D1a WNi4, +2% [100] uniaxial strain
functional: CHGNet 0.3.0 (machine-learned potential)
remark: without LO-TO splitting
highest phonon wavenumber at q = 0 (without LO–TO splitting): 217 1/cm

half-Heusler HfIrAs
functional: HSE06
volume: 18.7 A^3/atom